First-principles data

DFT-r2SCAN predicts that an O atom (bonded to 1 In, 1 Ga and 1 Zn; 3.07 Å from the defect) at an O vacancy with one H 2.2 Å away (charge -1; as H on metal; the missing O was bonded to 1 Ga and 2 Zn; the metals nearest to the vacant site are Zn at 1.6 Å, Ga at 1.7 Å, Zn at 1.7 Å, Zn at 2.7 Å and Zn at 3.3 Å) in amorphous InGaZnO4 (remark: not checked against measurements; a learned potential made the glass; it may ionize in a larger cell; metals trap two of the electrons, and in HSE06 such forms are almost never as stable as charge +1; without the cell's charged background, about 0.2 eV higher per unit of positive charge; with the core hole its sign may differ) has a ΔE_B(O 1s, initial state) with respect to the pristine-film O average of -0.42 eV and an initial-state O 1s core-level shift (CLS) from the same atom's binding energy in the pristine structure of 0.31 eV. DFT-r2SCAN gives an O atom (bonded to 1 In and 2 Ga; 2.56 Å from the defect) at an O vacancy with one H 2.9 Å away (charge -1; as H on metal; the missing O was bonded to 1 In and 2 Ga; the metals nearest to the vacant site are Ga at 1.4 Å, Ga at 1.6 Å, In at 2.2 Å, Ga at 2.8 Å and Ga at 3.5 Å) in amorphous mixed oxide of indium, gallium and zinc in the atomic proportions 2:3:1 (remark: not checked against measurements; a learned potential made the glass; metals trap two of the electrons, and in HSE06 such forms are almost never as stable as charge +1; without the cell's charged background, about 0.2 eV higher per unit of positive charge; with the core hole its sign may differ) a ΔE_B(O 1s, initial state) with respect to the pristine-film O average of -0.56 eV and an initial-state O 1s core-level shift (CLS) from the same atom's binding energy in the pristine structure of -0.36 eV. DFT-r2SCAN gives an O atom (bonded to 2 In and 2 Zn; 3.81 Å from the defect) at an O vacancy holding one H (charge +1; as H on metal; the missing O was bonded to 2 In, 1 Ga and 1 Zn; nearest metals In at 2.0 Å, In at 2.1 Å, Ga at 2.7 Å, Zn at 2.9 Å and Zn at 3.0 Å) in amorphous In-Ga-Zn oxide (In:Ga:Zn = 3:2:1) (remark: not checked against measurements; a learned potential made the glass; without the cell's charged background, about 0.2 eV higher per unit of positive charge; with the core hole its sign may differ) a ΔE_B(O 1s, initial state) with respect to the pristine-film O average of -0.09 eV and an initial-state O 1s core-level shift (CLS) from the same atom's binding energy in the pristine structure of 0.22 eV. DFT-r2SCAN predicts that an O atom (bonded to 2 Ga and 1 Zn; 2.58 Å from the defect) at interstitial H (charge +1; as a hydroxyl; nearest metals Ga at 2.3 Å, Ga at 2.4 Å, Ga at 2.7 Å, Ga at 2.9 Å and Ga at 3.0 Å) in amorphous Ga-Zn oxide (Ga:Zn = 5:1) (remark: not checked against measurements; a learned potential made the glass; without the cell's charged background, about 0.2 eV higher per unit of positive charge; with the core hole its sign may differ) has a ΔE_B(O 1s, initial state) with respect to the pristine-film O average of -0.24 eV and an initial-state O 1s core-level shift (CLS) from the same atom's binding energy in the pristine structure of 0.05 eV. DFT-r2SCAN predicts that an O atom (bonded to 3 Ga; 3.51 Å from the defect) at an O vacancy holding one H (charge +1; as H on metal; the missing O was bonded to 3 Ga; nearest metals Ga at 2.0 Å, Ga at 2.0 Å, Ga at 2.2 Å, Ga at 3.1 Å and Ga at 3.3 Å) in amorphous Ga2O3 (remark: not checked against measurements; a learned potential made the glass; without the cell's charged background, about 0.2 eV higher per unit of positive charge; with the core hole its sign may differ) has a ΔE_B(O 1s, initial state) with respect to the pristine-film O average of 0.62 eV and an initial-state O 1s core-level shift (CLS) from the same atom's binding energy in the pristine structure of 0.40 eV. DFT-r2SCAN predicts that an O atom (bonded to 3 In and 1 Ga; 2.68 Å from the defect) at an O vacancy (charge 0; the missing O was bonded to 3 In and 1 Ga; nearest metals Ga at 1.6 Å, In at 1.8 Å, In at 2.6 Å, In at 2.7 Å and Ga at 3.2 Å) in amorphous In-Ga-Zn oxide (In:Ga:Zn = 1:4:1) (remark: not checked against measurements; a learned potential made the glass; with the core hole its sign may differ) has a ΔE_B(O 1s, initial state) with respect to the pristine-film O average of 1.00 eV and an initial-state O 1s core-level shift (CLS) from the same atom's binding energy in the pristine structure of 0.25 eV. DFT-r2SCAN gives an O atom (bonded to 2 In, 1 Ga and 1 Zn; 3.03 Å from the defect) at interstitial H (charge -1; as H on metal; nearest metals In at 1.8 Å, In at 2.1 Å, Zn at 3.0 Å, In at 3.1 Å and In at 3.4 Å) in amorphous mixed oxide of indium, gallium and zinc in the atomic proportions 4:1:1 (remark: not checked against measurements; a learned potential made the glass; usually not the lowest form at this charge; without the cell's charged background, about 0.2 eV higher per unit of positive charge; with the core hole its sign may differ) a ΔE_B(O 1s, initial state) with respect to the pristine-film O average of 0.01 eV and an initial-state O 1s core-level shift (CLS) from the same atom's binding energy in the pristine structure of -0.33 eV. DFT-r2SCAN gives an O atom (bonded to 1 In, 1 Ga and 2 Zn; to 1 Ga and 2 Zn without the defect; 3.08 Å from the defect) at an O vacancy (charge 0; the missing O was bonded to 1 Ga and 2 Zn; nearest metals Ga at 1.4 Å, Zn at 1.5 Å, Zn at 2.1 Å, Zn at 3.1 Å and In at 3.5 Å) in amorphous mixed oxide of indium, gallium and zinc in the atomic proportions 2:1:3 (remark: not checked against measurements; a learned potential made the glass; with the core hole its sign may differ) a ΔE_B(O 1s, initial state) with respect to the pristine-film O average of -0.04 eV and an initial-state O 1s core-level shift (CLS) from the same atom's binding energy in the pristine structure of -0.09 eV.